DFT results

1. beta-tellurium trioxide, Ru at the Te position, on 1 of 8 sublattice sites: TASK net spin moment of the cell 2.001 μB, largest spin moment on one atom 1.381 μB
2. Al₄P₃As [#25], neutral Al vacancy (next to 4 P), calculated in a cell of 32 atoms: DFT (PBEsol) (remark: doubtful: the moment doesn't fit the electron count, so bands are partly filled on this k-mesh) net spin moment of the cell 1.888 μB, largest spin moment on one atom 0.226 μB
3. Mg₂ScVO₆ [#146], neutral Mg vacancy (site 1 of 2), calculated in a cell of 40 atoms: MS-B86bl net spin moment of the cell 2 μB, largest spin moment on one atom 0.573 μB
4. InAl₂B₃N₆ [#8], neutral B interstitial, calculated in a cell of 36 atoms: DFT (LDA) (remark: doubtful) net spin moment of the cell 0.408 μB, largest spin moment on one atom 0.194 μB
5. Hf₃ZrS₆Se₂ [#6], neutral Se vacancy (next to 1 Hf and 2 Zr), calculated in a cell of 24 atoms: MGGAC (remark: doubtful: the moment doesn't fit the electron count, so bands are partly filled on this k-mesh) net spin moment of the cell 1.763 μB, largest spin moment on one atom 0.315 μB
6. Mn3Pt [Pm-3m], Ru substituting for Mn, 16.7% Ru: OFR2 (remark: doubtful: the cells may be in different spin or electronic states, so their differences needn't come from the stated change) net spin moment of the cell 4.267 μB
7. MgMnF₄ [#14], O at the F position (next to 1 Mg and 2 Mn), on 1 of 24 sublattice sites: r2SCAN+rVV10 net spin moment of the cell 1 μB, largest spin moment on one atom 4.406 μB
8. WMoSe₄ [#160], neutral Se on the Mo site, calculated in a cell of 24 atoms: hybrid DFT (HSE06) (remark: doubtful) net spin moment of the cell 0.500 μB, largest spin moment on one atom 0.321 μB